Simulation summary

With PBEsol, we obtain for an Al dopant on a Hg site in LaHg (P4/mmm) (under +3% of biaxial strain in the (001) plane, 1 in 16) a lattice constant a of 3.957 Å, a lattice constant c of 3.657 Å, a mean distance from the doped site to its 14 nearest neighbours of 3.535 Å and a change in volume per atom of -0.277 %.

With PBEsol, we obtain for a (100) slab of AgCu<sub>2</sub>AuSn<sub>2</sub> (I4mm) (6.2 Å film) (remark: doubtful) a density of states within about 0.2 eV of the Fermi level of 0.383 states/eV per atom.